According to r2SCAN meta-GGA, Co2Si3Ge [Pn-3m] has a bulk elastic modulus of 186 GPa.

According to DFT (PBEsol), monoclinic AlInBP3 [Cm, no. 8] has a bulk elastic modulus of 95 GPa.

At the r2SCAN meta-GGA level, CaMgS2 [R-3m] shows a bulk elastic modulus of 70 GPa.

According to SevenNet-l3i5 (machine-learned potential), rhombohedral Al4Pt2Rh [R-3m, no. 166] has a bulk elastic modulus of 163 GPa.